DFT results

LAK on r²SCAN geometries run on amorphous Ga-Zn oxide (Ga:Zn = 5:1), O atom (bonded to 2 Ga and 2 Zn; 3.19 Å from the defect) at interstitial H (charge +1; as a hydroxyl; nearest metals Zn at 2.4 Å, Ga at 2.6 Å, Ga at 2.6 Å, Zn at 2.8 Å and Zn at 2.8 Å) (remark: such values missed their lab check; a learned potential made the glass) finished: ¹⁷O quadrupolar coupling constant C_Q = 3.30 MHz
r²SCAN run on rearranged form of amorphous SiO2 with F, one impact of a neutral 25 eV Ar atom, incident along the normal, on a line that passes 0.56 Å from F 1.4 Å below the top and 0.92 Å from Si 2.3 Å below the top, slab at 0 K (remark: not checked against measurements; one trajectory, not a mean; a learned potential made the glass) finished: total-energy difference, final state (relaxed slab, departed species at rest) minus initial state (undisturbed slab, free projectile) = 3.64 eV
PBEsol (partly with r²SCAN force constants) + T-matrix and Boltzmann transport run on cubic gallium phosphide, S_P, charge +1, no free-carrier scattering, 1e20 defects/cm³ (remark: the same calculation in r2SCAN missed its lab check on dopants that give free carriers; the defect's scattering is probably a little low) finished: κph at T = 200 K = 120 W/mK, κph at T = 400 K = 55.1 W/mK, κph at T = 600 K = 34.0 W/mK
RPBE//rev-vdW-DF2 run on the reaction SiH2Cl* → SiH2* + Cl* on Rh(211) (remark: not checked against measurements; a bond is so stretched that an adsorbate may be little more than its pieces) finished: reaction energy E_rxn, non-interacting separate adsorbates = -0.50 eV
ωB97M-V//ωB97X-D3(BJ) run on Mo(PF3)3⁺ + PF3 + 2e⁻ channel in electron ionization of gas-phase Mo(PF3)4 (remark: not checked against measurements) finished: reaction threshold energy from thermochemistry at 0 K = 9.39 eV
scalar-relativistic ωB97M-V run on isolated neutral Be–Re diatomic system, lowest electronic state found, head-on collision, by centre-of-mass energy (remark: not checked against measurements) finished: classical turning point at 300 eV = 0.581 angstrom, classical turning point at 1000 eV = 0.3881 angstrom, classical turning point at 3000 eV = 0.2482 angstrom
harmonic transition-state theory on r²SCAN+rVV10//rev-vdW-DF2 run on formation of MoCl4* and NH* from Mo(NH)Cl4* on the Mo/N-terminated (001) facet of β-phase Mo2N (remark: the same calculation in rev-vdW-DF2 missed its lab check on barriers; may include the slab's own magnetism) finished: lg(k_rev/s⁻¹) at 300 °C, site-normalised, unit coverages = -3.5
r²SCAN run on a-InGaZnO4 at a low density of 4.75 g/cm³, Ga atom (bonded to 4 O; 2.72 Å from the defect) at an O vacancy (charge 0; the missing O was bonded to 1 In, 1 Ga and 1 Zn; nearest metals In at 1.5 Å, Zn at 1.7 Å, Ga at 2.7 Å, Zn at 2.9 Å and Zn at 3.5 Å) (remark: such values missed their lab check; a learned potential made the glass; includes a lasting rearrangement of the glass) finished: ⁷¹Ga quadrupole coupling C_Q (eQV_zz/h) = 26.4 MHz, ηQ = 0.54